Computed values

compound; space group; theory; formation energy [eV atom⁻¹]
ScRhGa2; Cmcm, no. 63; r2SCAN; -0.81
CaTh(PO4)2; P-1, no. 2; r2SCAN; -3.22
Ni8Pt2Cu; C2/m; r2SCAN; -0.02
HfPdCuZn; F-43m, no. 216; r2SCAN; -0.41
Hf2MnFe3; R-3m, no. 166; r2SCAN; -0.23
Gd2ZnGa3; Cm, no. 8; r2SCAN; -0.67
Mg6AgGa5; Cmmm, no. 65; r2SCAN; -0.13
K2Bi2SnSe6; P-31m; r2SCAN+rVV10; -0.76
ZrTaCo4; F-43m, no. 216; r2SCAN; -0.12
CaIn2UTe4; P2/m, no. 10; r2SCAN+rVV10; -0.90
Na2CeVCl8; P2/m; r2SCAN+U+rVV10; -2.03
V10Fe; C2/m; r2SCAN; -0.03
Tl2Cd(CO3)2; R-3m, no. 166; r2SCAN+rVV10; -1.35
GdTi2O5; Pbam, no. 55; r2SCAN+U; -3.48
Sc3Ir2Sn3; P-62m, no. 189; r2SCAN; -0.80
Ni4CuZn7; P-1; r2SCAN; -0.15
Sr2La6Cu3IrO16; C2/m, no. 12; r2SCAN+U; -2.75
CdMnH2F8; C2/m, no. 12; r2SCAN+U+rVV10; -2.19
Ba2GeAsP; P21/m; r2SCAN+rVV10; -1.00
Fe3Co5; Amm2; r2SCAN; -0.11
YMn2P2; I4/mmm, no. 139; r2SCAN; -0.93
Ti5Ge; Cmmm, no. 65; r2SCAN; -0.27
Nb4RhC2; Cmcm, no. 63; r2SCAN; -0.56
Ca5CuIn4; P4/mmm, no. 123; r2SCAN; -0.45
RbScSnCl6; P312; r2SCAN+rVV10; -2.03
RbK2NaBr4; Cmcm, no. 63; r2SCAN+rVV10; -1.88
Cr4Rh4Pt5; I4/m; r2SCAN; -0.26
AcPd2Al3; P6/mmm; r2SCAN; -0.82
Li2Mg3NpS6; C2/m, no. 12; r2SCAN; -1.70
Ca3MgN2; C2/m, no. 12; r2SCAN+rVV10; -0.85
Ca3Ru4Si4; I-43m, no. 217; r2SCAN; -0.71
RbIBr3; Pmmn; r2SCAN+rVV10; -0.82